## Hf2InN (R-3m)
r²SCAN results
average Bader volume of Hf: 14.6 Å³
average Bader volume of In: 25.8 Å³
average Bader volume of N: 12.0 Å³